Computed values

| formula | space group | method | ρ<sub>calc</sub> [g/cm3] | decomposition energy (negative if stable) [meV per atom] | cohesive energy (E<sub>coh</sub>) [eV/atom] | N(E<sub>F</sub>) [per eV per atom] |
|---|---|---|---|---|---|---|
| monoclinic Y<sub>3</sub>SiTe<sub>2</sub> | C2/m | r2SCAN+rVV10 | 5.48 | 58 | 5.21 | 0.33 |